Simulation summary

optB86b-vdW predicts that monoclinic MoRu₆ in C2/m has a mean density of states in a window of roughly ±0.2 eV centred on EF of 1.087 states/eV per atom.

optB86b-vdW predicts that tetragonal NiPt₂ in I4/mmm (remark: doubtful: it includes the strain energy of another functional's geometry) has a formation energy from the elements of -0.07 eV atom⁻¹.

DFT-PBEsol predicts that monoclinic Ag₂Ga₂Mg₂Zr in C2/m has a mean density of states in a window of roughly ±0.4 eV centred on EF of 0.432 states/eV per atom.

DFT-HSE06 predicts that a (110)-oriented surface of tetragonal FeTaZr₂ in P4mm (film thickness 6.6 Å) (remark: doubtful) has a work function of 4.00 eV.

DFT-PBEsol predicts that a (100)-oriented surface of tetragonal ClMoO₅PRb in P4/nmm (film thickness 6.5 Å) has a net magnetization of 0.11 μ_B/atom.

HSEsol gives rhombohedral PrC₃O₆H₃ in R3m a calculated energy gap between occupied and unoccupied states of 4.897 eV and a maximum local spin moment of 1.926 μ_B.

optB88-vdW gives a (110)-oriented surface of tetragonal Cd₂PoS in I4̄2d (film thickness 4.4 Å) (remark: doubtful: it includes the strain energy of another functional's geometry) a surface energy per unit area of 0.37 J/m2.

DFT-PBEsol predicts that a neutral V(Ba) center (9-fold site) in tetragonal Ba₃O₆Ti₂ in I4/mmm (44-atom simulation cell) has a mean density of states in a window of roughly ±0.4 eV centred on EF of 0.360 states/eV per atom.